* β-trisilicon tetranitride, interstitial silver atom, charge -2, spin 1/2, about Cs symmetry, nucleus: Ag with 6 N at 2.55 to 2.89 Å and 5 Si at 2.63 to 2.92 Å, part of the defect, 2.7 Å from the atom with the most spin: DD-PBE0 on HSE06 geometries (remark: transition-metal guests' couplings missed their lab check; this charge is never the stable one) axial ¹⁰⁷Ag hyperfine coupling b (A∥ = a + 2b) 2.87 MHz